Simulation summary

Q: What does CCSD(T)//ωB97X-D3(BJ) give for gaseous InMe3(NHMe2) (name: (dimethylamine)trimethylindium) (remark: not checked against measurements; the ion is at best metastable; a dipole-bound anion wouldn't show in this basis)?
A: The AEA (anion consists of loosely bound fragments) is -0.32 eV.

Task: estimate the optB86b-vdW on r²SCAN geometries result for Mn migration by the vacancy mechanism in Os [P63/mmc] (on Os's site, paired with a vacancy of Os).
Answer: magnetic moment of Mn at the transition state 1.23 μ_B

Q: What does HSE06 give for the C-C pair (CSi–CSi) in beta-Si3N4 [P6_3/m] (overall spin moment 1 μB when the defect charge is -1, 0 μB when it is -2, metastable arrangement when it is -1) (remark: one charge is never the lowest (negative U); the carrier changes its orbital on the way; from an extrapolated curve; such barriers missed their lab check, and real ones can be far lower)?
A: The classical barrier to hole trapping by the defect in charge state -2, from configuration-coordinate curves is 0.17 eV.

Q: What does r2SCAN give for the 12 Zn atoms in amorphous Ga-Zn oxide (Ga:Zn = 5:1) (defect-free, quenched sample 4) (remark: not checked against measurements; a learned potential made the glass)?
A: The standard deviation of per-atom Zn 1s binding-energy shifts in the initial-state approximation is 0.28 eV, the most negative Zn 1s core-level binding-energy shift from the average (initial-state approximation) is -0.43 eV and the maximum ΔE_B(Zn 1s) (initial-state, relative to the atoms' mean) is 0.47 eV.

Q: What does r²SCAN+rVV10 on rev-vdW-DF2 geometries give for an ordered monolayer of the sulfonic acid C8H18O3S (R-SO3H → RSO3* + ½ H2, R = octyl) on bare Ag(111) (3.47 molecules per nm², 1 per cell) (remark: not checked against measurements)?
A: The per-molecule reaction energy ΔE_r (from the uncoated surface and gaseous reactant, ΔE_r < 0 favorable) is -1.63 eV and the work function of the unfunctionalized surface is 4.56 eV.

Q: What does LAK on r²SCAN geometries give for an In atom (bonded to 5 O; 2.79 Å from the defect) at an O vacancy holding two H (charge +2; as one H on metal and a hydroxyl; the missing O was bonded to 1 In, 2 Ga and 1 Zn; nearest metals Ga at 1.7 Å, Zn at 2.0 Å, In at 2.2 Å, Ga at 2.9 Å and In at 3.8 Å) in amorphous In-Ga-Zn oxide (In:Ga:Zn = 2:1:1) (remark: such values missed their lab check, which had only other elements; a learned potential made the glass)?
A: The nuclear quadrupole interaction constant C_Q(¹¹⁵In) is -108 MHz.

Q: What does r2SCAN give for a Ga dangling bond (backed by three As) with added H near the interface of Al2O3 on In0.5Ga0.5As(110) (1.1 Å into the In0.5Ga0.5As from interface 1, the upper (110) face of In0.5Ga0.5As against Al2O3) (remark: one site in one model; this method missed its lab check)?
A: The Ga–H bond length in charge state 0 is 1.583 Å, the harmonic-approximation Ga-H stretch wavenumber ν̃ at q = 0 is 1826 cm⁻¹, the anharmonic Ga-H stretch LVM frequency, charge state 0 is 1769 cm⁻¹, the harmonic ω(Ga-D) at charge state 0 is 1301 cm⁻¹ and the anharmonic Ga-D LVM wavenumber, q = 0 is 1271 cm⁻¹.

Task: estimate the HISS result for a-ZrO2/a-SiO2 interface with a nearby oxygen vacancy (4.0 Å deep in amorphous ZrO2 measured from interface 2, site bonded to 3 Zr atoms, Fermi level at its own VBM, O2 molecules as reservoir) (remark: one site in one model; not checked against measurements).
Answer: E^f (q = +1) 2.28 eV, E^f (q = 0) 6.40 eV and E^f (q = -1) 11.84 eV

Q: What does LAK on r²SCAN geometries give for BAs:Ge (F-43m, N_Ge = 5.7×10²⁰ cm⁻³, 1.56% of As sites) (periodic dopants in the neutral charge state, lattice vectors of the r2SCAN-relaxed undoped host, spin-orbit effects omitted) (remark: the same calculation in HSE06 missed its lab check)?
A: The hole optical effective mass is 0.348 m₀ and the unscreened plasma frequency is 1.50 eV.

Task: estimate the G0W0@ωB97X-D3(BJ)//ωB97X-D3(BJ) result for gaseous CrCl (name: chromium monochloride) (remark: not checked against measurements).
Answer: binding energy of occupied level 7 counted down from the HOMO, degenerate levels counted once 11.5 eV and binding energy of occupied level 8 counted down from the HOMO, degenerate levels counted once 22.9 eV

Q: What does r²SCAN+rVV10 give for the α-quartz SiO2(0001) surface bearing 9.7 F/nm², after uptake of 1.4 HF/nm² (in-plane supercell area: 1.44 nm2) (remark: a rebuilt layer, which a real surface needn't reach)?
A: The broken back-bond count per simulation cell is 2.

Q: What does ωB97M-V//ωB97X-D3(BJ) give for the gas-phase ion-pair formation e⁻ + Hf(OMe)4(py) → Hf(OMe)3(py)⁺ + OCH3⁻ + e⁻ (py: pyridine) (remark: not checked against measurements)?
A: The 0 K thermochemical limit for the reaction is 7.39 eV.

Q: What does transition-state theory with Eckart tunneling on ωB97M-V//ωB97X-D3(BJ) give for the reaction of RuF5 with CH3CH2OH to form Ru(CH3CH2O)F4 and HF in the gas phase (remark: this method missed its lab check on rates; in ωB97M-V at 300 °C it's limited by collisions, so only an upper bound; overstated, as the saddle lies below the reactants)?
A: The log₁₀[k_∞(100 °C)/(cm³ molec⁻¹ s⁻¹)] is -9.4, the log₁₀[k_∞(200 °C)/(cm³ molec⁻¹ s⁻¹)] is -9.4, the log₁₀[k_∞(300 °C)/(cm³ molec⁻¹ s⁻¹)] is -9.4 and the log₁₀[k_∞(400 °C)/(cm³ molec⁻¹ s⁻¹)] is -9.3.

Task: estimate the one-shot HSE06 on r²SCAN+rVV10 orbitals and geometries result for a free-standing (110) film of 6 cation layers cut from rutile (P42/mnm) TiO2 (2×1 cell, bare, doped with 2 In for Ti and 1 O vacancy per 38 Å² cell, dopants in the middle layers) (remark: not checked against measurements; the k-mesh can miss a band edge).
Answer: ionisation potential referenced to the higher of the two faces' vacuum levels 8.40 eV and ionisation energy on the lower-vacuum-level side 8.16 eV

Task: estimate the harmonic transition-state theory on r²SCAN+rVV10//rev-vdW-DF2 result for SiH4* → SiH3* + H* on Rh(111) precovered with 11.9 F/nm² (periodic surface cell of 1.01 square nanometres) (remark: the same calculation in rev-vdW-DF2 missed its lab check on clean surfaces' barriers; the slab's lower magnetic state isn't used).
Answer: log10 of the reactive sticking probability at 300 °C, assuming no blocking by the layer -0.1

Q: What does HSE06 give for a Si dangling bond (backed by two O and one Si) with added F near the interface of SiO2 on Si(001) (model 2) (depth in a-SiO2 = 0.9 Å, relative to interface 1) (remark: one site in one model; the defect moves or rebonds away from this site; the site was built around H, so may be tight; a lower structure may be missing; not checked against measurements)?
A: The reaction energy ΔE for passivation with a reservoir of F2 molecules (Fermi level in the middle of the silicon band gap, negative when exothermic) is -4.44 eV and the passivation reaction energy ΔE_r (products minus reactants, HF source, 1/2 H2 by-product, E_F at mid-gap of Si) is -1.54 eV.